- Ca<sub>3</sub>Ag<sub>3</sub>SiP<sub>2</sub> [P-62m, No. 189]: DFT (r2SCAN) (remark: metallic, and in good metals electrons carry most of the heat) bulk-to-shear modulus ratio 1.72, speed of longitudinal sound waves 5.09 km s⁻¹, transverse acoustic velocity 2.92 km s⁻¹, mean sound speed 3.24 km s⁻¹, Debye temp. 355 K, κ<sub>min</sub> 0.82 W/(m·K)
- CuAu<sub>3</sub>Ge [P2<sub>1</sub>/m, No. 11]: DFT (r2SCAN) spectral reflectance R(λ) at 450 nm 62 %, spectral reflectance R(λ) at 550 nm 65 %, spectral reflectance R(λ) at 633 nm 68 %, spectral reflectance R(λ) at 650 nm 68 %